Calculated properties

Compound & Symmetry & Case & Method & Result \\
\hline
NbSiSb & P4/nmm & Bi substituting for Sb, 1 in 8 & MS-B86bl & density of states within about 0.4 eV of the Fermi level 0.225 states/eV per atom \\
W$_{2}$Rh$_{3}$Co$_{3}$ & P$\bar{6}$m2, hexagonal & - & hybrid DFT (HSE06) & density of states within about 0.4 eV of the Fermi level 0.343 states/eV per atom; spin polarisation near the Fermi level 1.30 %; largest spin moment on one atom 1.793 μB \\
RbUCuS$_{3}$ & Cmcm, orthorhombic & - & vdW-DF2 & density of states within about 0.4 eV of the Fermi level 0.556 states/eV per atom; spin polarisation near the Fermi level 98.71 %; largest spin moment on one atom 2.012 μB \\
Ti$_{3}$Pd$_{5}$ & P4/mmm, tetragonal & titanium-site nickel (next to 9 Pd and 5 Ti), substituted fraction x = 1/12 & DFT (r2SCAN) & density of states within about 0.4 eV of the Fermi level 0.637 states/eV per atom \\
Ta3Nb4N7 & Amm2 & Hf substituting for Nb (site 4 of 4), 25% Hf & DFT (r2SCAN) & density of states within about 0.4 eV of the Fermi level 0.235 states/eV per atom \\
Ni$_{3}$CuAl$_{4}$ & Im$\bar{3}$m, cubic & - & optPBE-vdW & density of states within about 0.4 eV of the Fermi level 0.355 states/eV per atom \\
LaPd5P & P4/mmm & - & DFT (r2SCAN) & density of states within about 0.4 eV of the Fermi level 0.362 states/eV per atom \\
IrNi$_{2}$InB & P2/m, monoclinic & boron-site carbon, substituted fraction x = 1/6 & DFT (r2SCAN) & density of states within about 0.4 eV of the Fermi level 0.464 states/eV per atom \\
Y$_{2}$PdCu$_{3}$Ga$_{4}$ & P$\bar{4}$m2, tetragonal & - & DFT (r2SCAN) & density of states within about 0.4 eV of the Fermi level 0.458 states/eV per atom \\
Zr$_{2}$PdZn$_{2}$ & P4/mbm, tetragonal & neutral zirconium-on-zinc antisite, 30-atom simulation cell & DFT-PBEsol & density of states within about 0.4 eV of the Fermi level 0.719 states/eV per atom \\
Sr$_{2}$AuGa$_{4}$Ge$_{3}$ & P$\bar{4}$m2, tetragonal & gold-site mercury, substituted fraction x = 1/4 & r2SCAN+SOC & density of states within about 0.4 eV of the Fermi level 0.282 states/eV per atom \\
6H-BaRuO$_{3}$ & P6$_{3}$/mmc, hexagonal & - & BEEF-vdW & density of states within about 0.4 eV of the Fermi level 0.677 states/eV per atom \\
ScTiNi & P$\bar{6}$2m, hexagonal & scandium-site magnesium, substituted fraction x = 1/9 & DFT (r2SCAN) & density of states within about 0.4 eV of the Fermi level 0.788 states/eV per atom \\
YCuAl & P$\bar{6}$2m, hexagonal & - & vdW-DF3-opt1 & density of states within about 0.4 eV of the Fermi level 0.546 states/eV per atom \\
SnNi$_{2}$S$_{3}$ & P$\bar{3}$m1, trigonal & - & DFT-PBEsol & density of states within about 0.4 eV of the Fermi level 0.562 states/eV per atom; spin polarisation near the Fermi level 1.78 %; shear modulus (Hill average) 30.61 GPa; Young's modulus (Hill average) 80.16 GPa; elastic constant C11 122.1 GPa; elastic constant C12 59.56 GPa \\
ZrTaV$_{2}$Ge$_{2}$ & P4mm, tetragonal & neutral zirconium self-interstitial, 24-atom simulation cell & DFT (r2SCAN) & density of states within about 0.4 eV of the Fermi level 0.547 states/eV per atom \\
LiBa3Nb2O9 & P-3m1 & neutral O vacancy (next to 2 Nb), 45-atom cell & DFT (r2SCAN) & density of states within about 0.4 eV of the Fermi level 0.486 states/eV per atom \\
Nb5Pt3O & P63/mcm & neutral Pt-on-Nb antisite (8-fold site), 36-atom cell & BLYP & density of states within about 0.4 eV of the Fermi level 0.689 states/eV per atom \\
PdAu$_{2}$Zn$_{5}$ & C2/m, monoclinic & palladium-site nickel, substituted fraction x = 1/4 & hybrid DFT (HSE06) & density of states within about 0.4 eV of the Fermi level 0.202 states/eV per atom \\
Y$_{3}$Ga$_{2}$Ge$_{2}$ & C2/m, monoclinic & - & r2SCAN+D3(BJ) & density of states within about 0.4 eV of the Fermi level 0.500 states/eV per atom \\
Mn$_{2}$FeGaC & P2/m, monoclinic & carbon-site boron, substituted fraction x = 1/6 & HSEsol & density of states within about 0.4 eV of the Fermi level 0.248 states/eV per atom; spin polarisation near the Fermi level -18.42 %; net spin moment of the cell 54.59 μB; largest spin moment on one atom 3.413 μB \\
CaMg$_{2}$LaAg$_{4}$ & R$\bar{3}$m, rhombohedral & neutral lanthanum vacancy, 32-atom simulation cell & TM & density of states within about 0.4 eV of the Fermi level 0.547 states/eV per atom \\
ScPtGe & Pnma & - & DFT (r2SCAN) & density of states within about 0.4 eV of the Fermi level 0.382 states/eV per atom \\
Sr$_{2}$AgGa & P2$_{1}$/m, monoclinic & neutral strontium vacancy (next to 4 Ag and 3 Ga), 32-atom simulation cell & SG4 & density of states within about 0.4 eV of the Fermi level 0.745 states/eV per atom \\
Ba2HfTaO6 & Fm-3m & K substituting for Ba, 1 in 8 & hybrid DFT (HSE06) & density of states within about 0.4 eV of the Fermi level 0.151 states/eV per atom \\
La$_{4}$Cu$_{2}$O & I4/mmm, tetragonal & - & SOGGA11 & density of states within about 0.4 eV of the Fermi level 0.836 states/eV per atom \\
CoNiPt$_{2}$ & P$\bar{1}$, triclinic & - & DFT (r2SCAN) & density of states within about 0.4 eV of the Fermi level 0.864 states/eV per atom; spin polarisation near the Fermi level -63.00 %; largest spin moment on one atom 2.210 μB; energy of mixing from NiPt and CoPt in the C2/m structure -10.05 meV/atom \\
C14 Laves phase GdOs$_{2}$ & - & neutral gadolinium vacancy, 36-atom simulation cell & DFT (r2SCAN) & density of states within about 0.4 eV of the Fermi level 0.867 states/eV per atom; spin polarisation near the Fermi level 2.13 %; net spin moment of the cell 73.74 μB; largest spin moment on one atom 7.150 μB \\
V$_{12}$Cr$_{2}$FeRu & I4/mmm, tetragonal & - & DFT-PBEsol & density of states within about 0.4 eV of the Fermi level 1.058 states/eV per atom; energy of mixing from V6CrRu and V6CrFe in the P4/mmm structure 1.994 meV/atom \\
Nb$_{8}$SeS$_{3}$ & I4mm, tetragonal & - & DFT (r2SCAN) & density of states within about 0.4 eV of the Fermi level 0.548 states/eV per atom \\
TaGe$_{2}$ & P3$_{2}$12, trigonal & tantalum-site tungsten, substituted fraction x = 1/9 & hybrid DFT (HSE06) & density of states within about 0.4 eV of the Fermi level 0.253 states/eV per atom \\
Hf$_{2}$RuRh & Fm$\bar{3}$m, cubic & - & HSE12s & density of states within about 0.4 eV of the Fermi level 0.630 states/eV per atom \\